r²SCAN gives a self-trapped electron in orthorhombic Y2TiO5 [Pnma] an energy gain upon self-trapping of 0.62 eV, a level position below the CBM of 1.56 eV, a lattice distortion energy of 0.94 eV and a hopping barrier of 0.17 eV. r²SCAN gives a random alloy of Ti0.5Fe0.5B [Pnma, orthorhombic] a V/N of 9 Å³/atom. HSE06 predicts that germanium at the gallium position adjacent to magnesium at the gallium position (GeGa–MgGa) in monoclinic gallium(III) oxide has an association energy (> 0 is attractive) for Fermi level at the host's own trapped hole's level of 0.01 eV, an association energy (> 0 is attractive) for Fermi energy at mid-gap of 0.48 eV, an association energy (> 0 is attractive) for Fermi energy at the conduction band edge of 0.48 eV and an association energy (> 0 is attractive) for neutral defects of 3.88 eV. HSE06 predicts that silicon on the carbon site adjacent to silicon on the carbon site (SiC–SiC) in 4H-silicon carbide [P6_3mc, hexagonal] has an association energy (> 0 is attractive) for (Si_C–Si_C)^{••} from Si_C^{•} + Si_C^{•} of 1.32 eV, an association energy (> 0 is attractive) for (Si_C–Si_C)^{•} from Si_C^{×} + Si_C^{•} of 0.90 eV and an association energy (> 0 is attractive) for (Si_C–Si_C)^{×} from Si_C^{×} + Si_C^{×} of 0.08 eV.